First-principles data

r²SCAN run on monoclinic BaC₂N₂S₂ in C2/c finished: average distance from Ba to its 4 nearest neighbors = 2.841 Å